| Crystal | System | Functional | Remark | ΔBE(C 1s) vs. C bonded to 3 H and N in SiH(NMe2)3(g) (adsorbate-free surface work function added) [eV] |
|---|---|---|---|---|
| clean Pt(111) | C atom (in C6H18N3Si; bonded to 3 H and N; C-N 1.48 Å; one of 5 alike) of reacted SiH(NMe2)3 (split into C6H18N3Si (on Pt) and H (on Pt)), surface coverage 0.94 nm⁻² | RPBE ΔSCF on r2SCAN+rVV10 geometries | not checked against measurements; other products may be lower | -0.15 |